Computed values

α-alumina [R-3c], defect pair of substitutional Hf on the Al site and substitutional Y on the Al site, charge -1, atom: Y with 6 O at 2.08 to 2.36 Å, part of the defect by PBEsol ΔSCF on r2SCAN geometries (remark: such values missed their lab check, which had only other elements) → core-level Y 3d binding-energy shift (relative to Y on Al's site at charge 0) -1.72 eV
Si nitride Si-N bond cleavage by OH⁻ (Si(NH$_2$)(OH)$_2$-NH$_2$ cluster, aqueous phase), 3 additional explicit H₂O, etchant at 1 mol L⁻¹, associative reaction path by PBE0-D3(BJ)/SMD//B3LYP-D4 (remark: this method missed its lab check) → Gibbs energy of the fourth intermediate relative to the separated reactants (adduct, 25 °C) 5.5 kJ/mol, Gibbs energy of the fourth transition state relative to the separated reactants (Si-N breaks, 25 °C) 8.4 kJ/mol
α-cristobalite SiO$_2$(101) surface with 4.9 single silanol groups per nm², band of the O-H stretch of weakly hydrogen-bonded OH bonded to Si (one mode per cell) at the reacting site before the step O-MoCl4* + H2S → O-MoCl3(SH)* + HCl (earlier: MoCl5 binds at O-H and loses Cl as HCl), in-plane cell area of 1.6 nm² by r2SCAN+rVV10 (remark: such values missed their lab check in r2SCAN+rVV10) → harmonic wavenumber 3695 cm-1, harmonic wavenumber with D in place of H 2691 cm-1
2L WSSe (SeWS–SWSe, AbA BcB stacking), P = 1 GPa along the layer normal, ABC notation starting at the bottom, uppercase for anion sites by optB86b-vdW (remark: not checked against measurements) → valence band maximum relative to the vacuum above -4.668 eV, conduction band minimum relative to the vacuum above -3.632 eV
IrO2 [P42/mnm], S migration by the interstitial mechanism, at rest S takes a site of O and pushes that atom out by PBEsol on rescaled r2SCAN geometries (remark: not checked against measurements) → migration barrier for diffusion along [001] (without zero-point energy) 1.18 eV, migration barrier for diffusion along [001] (with zero-point energy from r2SCAN) 1.11 eV
bare Al(111), surface Al atom (bonded to 6 Al, and to N of the adsorbate; 0.6 Å above the adsorbate-free surface's top heavy atom; one of 2 alike) beside intact adsorbed Zr(NMe2)4, coverage 0.91 per nm² by r2SCAN on r2SCAN+rVV10 geometries → Bader charge of Al (ground state) 0.79 e, Bader charge of Al (with the core hole, counting its charge) -0.35 e
wurtzite GaN [P63mc], B on Ga's site next to Fe on Ga's site, charge 0, spin 5/2, about C1 symmetry, nucleus: Fe with 4 N at 1.95 to 2.02 Å, part of the defect and with the most spin by r2SCAN on HSE06 geometries → net spin on the atom (in its Voronoi cell) 3.995 electrons
Ga dangling bond with three N back-bonds plus an added Br atom near the interface between SiO$_2$ and the polar faces of GaN, Ga-face GaN(0001)/SiO$_2$, interface no. 1, 0.7 Å on the GaN side by HSE06 (remark: one site in one model; one charge is only metastable; a lower structure may be missing; the passivant doesn't stay bonded at the defect; the defect moves or rebonds away from this site; its depth differs with its charge; this method missed its lab check) → transition level above valence band of GaN (-1/-2) 4.28 eV